Calculations on the gas-phase dissociative ionization e⁻ + SnH3(vinyl) → SnH2(vinyl)⁺ + H + 2 e⁻ with CCSD(T)//ωB97X-D3(BJ) (remark: not checked against measurements) yield a thermochemical threshold energy at 0 K of 10.23 eV. Calculations on the gas-phase electron–ZrClI collision process yielding the ZrI⁺ fragment ion, a neutral Cl atom and 2 free electrons with B2GP-PLYP-D3(BJ)//ωB97X-D3(BJ) (remark: not checked against measurements) yield a thermochemical threshold energy at 0 K of 11.73 eV. With ωB97M-V//ωB97X-D3(BJ), we obtain for the gas-phase dissociative ionization e⁻ + RhCp(SMe2) → Rh(SMe2) + Cp⁺ + 2 e⁻ (remark: not checked against measurements; a ground state's spin is unsure) a thermochemical threshold energy at 0 K of 11.39 eV. With ωB97M-V//ωB97X-D3(BJ), we obtain for the gas-phase electron–WHCl3 collision process yielding the WHCl2⁺ fragment ion, a neutral Cl atom and 2 free electrons (remark: not checked against measurements) a thermochemical threshold energy at 0 K of 12.44 eV. Calculations on the gas-phase dissociative electron attachment e⁻ + Ru(allyl)Br(CO)3 → RuBr(CO)3 + allyl⁻ with r2SCAN-D4//ωB97X-D3(BJ) (remark: not checked against measurements) yield a thermochemical threshold energy at 0 K of 2.10 eV. With B2GP-PLYP-D3(BJ)//ωB97X-D3(BJ), we obtain for the gas-phase dissociative electron attachment e⁻ + ZrCl(NH2)3 → ZrCl(NH2)2 + NH2⁻ (remark: not checked against measurements) a thermochemical threshold energy at 0 K of 3.63 eV. Calculations on the gas-phase electron–SiFBrI2 collision process yielding the SiFBrI⁺ fragment ion, a neutral I atom and 2 free electrons with r2SCAN-D4//ωB97X-D3(BJ) (remark: not checked against measurements) yield a thermochemical threshold energy at 0 K of 10.77 eV. With ωB97M-V//ωB97X-D3(BJ), we obtain for the electron-attachment-induced cleavage of vapor-phase AsF4 into neutral AsF3 and the atomic fluorine anion (remark: not checked against measurements) a thermochemical threshold energy at 0 K of -1.91 eV. Calculations on the gas-phase ion-pair formation e⁻ + SiMe3(O2CH) → SiMe3⁺ + O2CH⁻ + e⁻ with CCSD(T)//ωB97X-D3(BJ) (remark: not checked against measurements) yield a thermochemical threshold energy at 0 K of 8.20 eV. With PBE0-D3(BJ)//ωB97X-D3(BJ), we obtain for dissociative electron ionisation of isolated ZrF2(NH2) (products: ZrF2, NH2⁺, 2 e⁻) (remark: not checked against measurements; a ground state's spin is unsure) a thermochemical threshold energy at 0 K of 15.60 eV. With B2GP-PLYP-D3(BJ)//ωB97X-D3(BJ), we obtain for the gas-phase dissociative electron attachment e⁻ + MoCl4(NEtMe) → MoCl3(NEtMe) + Cl⁻ (remark: not checked against measurements) a thermochemical threshold energy at 0 K of -1.03 eV. With ωB97M-V//ωB97X-D3(BJ), we obtain for the gas-phase dissociative ionization e⁻ + AlH(SiMe3) → Al(SiMe3) + H⁺ + 2 e⁻ (remark: not checked against measurements) a thermochemical threshold energy at 0 K of 15.67 eV. Calculations on the gas-phase dissociative ionization e⁻ + MoCpH → MoCp + H⁺ + 2 e⁻ with r2SCAN-D4//ωB97X-D3(BJ) (remark: not checked against measurements; a ground state's spin is unsure) yield a thermochemical threshold energy at 0 K of 16.59 eV. With ωB97M-V//ωB97X-D3(BJ), we obtain for the gas-phase dissociative electron attachment e⁻ + Si(OMe)3(OiPr) → Si(OMe)2(OiPr)⁻ + OCH3 (remark: not checked against measurements) a thermochemical threshold energy at 0 K of 3.79 eV. Calculations on the appearance of Cl⁺ from gaseous SbCl2Br under electron impact (co-products: SbClBr + 2 e⁻) with PBE0-D3(BJ)//ωB97X-D3(BJ) (remark: not checked against measurements) yield a thermochemical threshold energy at 0 K of 16.29 eV. With PBE0-D3(BJ)//ωB97X-D3(BJ), we obtain for the electron-attachment-induced cleavage of vapor-phase SiOBr into neutral SiBr and the atomic oxygen anion (remark: not checked against measurements) a thermochemical threshold energy at 0 K of 4.12 eV.